Rh$_{6}$TaSb (P4/mmm, tetragonal) by DFT (r2SCAN) → crystal density 12.91 g/cm³, E$_{compound}$ − E$_{competing}$ phases -11 meV/atom, cohesion energy 5.87 eV per atom, Fermi-level density of states 0.54 per eV per atom
RhNb2O7 (Pnna) by r²SCAN+rVV10 (remark: the magnetic order is undecided) → maximum local magnetic moment 0.46 Bohr magnetons, magnetization 0.10 T, magnitude of the spin polarisation of the Fermi-level density of states 98 %, energy advantage of parallel spin alignment over the best alternative arrangement 1 meV per magnetic atom
Th$_{2}$Cr$_{2}$LaN$_{6}$ (I4/mmm, tetragonal) by DFT (PBEsol) → total magnetic moment per atom 0.00 μ_B/atom
Mg2(CH2O2N)(BO3) (Ama2), (120) surface by r²SCAN+rVV10 (remark: may be polar) → γ$_{surf}$ 0.85 J m⁻²
TiNb4Te8 (P63/mmc), (10-11) surface by DFT (r2SCAN) → γ$_{surf}$ 0.63 J m⁻²
CoW$_{6}$Ti$_{3}$ (P4/mmm, tetragonal) by DFT (r2SCAN) → volume 15.4 Å^3/atom
MgAg$_{4}$CaO$_{4}$ (P2$_{1}$, monoclinic) by DFT (r2SCAN) → total magnetic moment per atom 0.00 μ_B/atom
SnGa$_{2}$Fe (P4/nmm, tetragonal) by DFT (r2SCAN) → total magnetic moment per atom 0.65 μ_B/atom
Fe$_{9}$O$_{10}$ (P$\bar{1}$, triclinic) by r²SCAN+U → formation energy from the elements -1.48 eV per atom
BaSr4Lu2Bi4O18 (P21) by r²SCANh → formation energy from the elements -2.25 eV per atom
CaLi$_{3}$TeI$_{3}$ (Pm, monoclinic) by DFT (r2SCAN) → elastic shear modulus 7 GPa, Young modulus 17 GPa
BiSb$_{2}$Se$_{5}$ (C2/m, monoclinic) by r²SCAN+rVV10 → E$_{compound}$ − E$_{competing}$ phases 80 meV/atom, cohesion energy 2.94 eV per atom, Fermi-level density of states 0.33 per eV per atom